Computed values

θ-CuAl2 (112)[1-10] symmetric tilt grain boundary with S replacing Cu, 1.21 solute atoms per nm² by DFT-r2SCAN (remark: may include another fault beside the boundary; a lower structure may exist) -> minimum S-Al distance 2.27 angstrom, Δδn (normal expansion, relative to clean GB) 0.06 angstrom